transition-state theory on ωB97M-V//r²SCAN+rVV10 gives the etch step (*Si)SiH(OH)2 → *SiH + Si(OH)2(g) (Si(OH)2 leaving) on Si(111) with a full layer of H, one on each top Si atom (cell area 1.15 nm²) (remark: r2SCAN+rVV10 missed its lab check on barriers) a log10 of the rate constant of crossing the barrier in s⁻¹ (25 °C) of -24.2, a log10 of the rate constant of crossing the barrier in s⁻¹ (250 °C) of -8.3 and a log10 of the rate constant of crossing the barrier in s⁻¹ (600 °C) of 0.2.
transition-state theory on rev-vdW-DF2//r²SCAN+rVV10 predicts that the etch step (*Ge)Ge(OH)3 + H2O(g) + H2O(g) → *GeH + Ge(OH)4(g) + H2O(g) (H2O breaking the last Ge-Ge back bond, with a second H2O as the proton's relay; once the site has reacted with 2 H2O) on Si0.5Ge0.5(100)-(2×1), with one H on each dimer atom (1.22 nm² cell) (remark: r2SCAN+rVV10 missed its lab check on barriers; a higher saddle may lie on the way; a lower path may exist; one random arrangement of the alloy) has a log10 of the rate constant of crossing the barrier in s⁻¹ (from the adsorbed state, 25 °C) of -16.5, a log10 of the rate constant of crossing the barrier in s⁻¹ (from the adsorbed state, 250 °C) of -4.5 and a log10 of the rate constant of crossing the barrier in s⁻¹ (from the adsorbed state, 600 °C) of 1.9.
transition-state theory on ωB97M-V//r²SCAN+rVV10 gives the etch step (*O)SiF3 + HF(g) + HF(g) → *OH + HF(g) + SiF4(g) (HF breaking the last Si-O back bond, with a second HF as the proton's relay; once the site has reacted with 2 HF) on amorphous SiO2 with an OH coverage of 4.1 nm⁻² (one Si at the site coordinated before the step to F at 1.57, 1.57 and 1.57 Å and O at 1.59 Å, 1.45 nm² simulation cell) (remark: r2SCAN+rVV10 missed its lab check on barriers; a higher saddle may lie on the way; a lower path may exist; one patch of a glass that a learned potential made; one site of one small amorphous model; the surface is metastable, as it has a lower form) a log10 of the rate constant of crossing the barrier in s⁻¹ (from the adsorbed state, 25 °C) of -10.0, a log10 of the rate constant of crossing the barrier in s⁻¹ (from the adsorbed state, 250 °C) of -0.7 and a log10 of the rate constant of crossing the barrier in s⁻¹ (from the adsorbed state, 600 °C) of 4.1.